formula & space group & method & net magnetization [μ_B/atom] \\
\hline
MgNbO3 & R3c & r²SCAN & 0.20 \\
rhombohedral RbZn7Pd7TaF48 & R3 & r2SCAN0 & 0.00 \\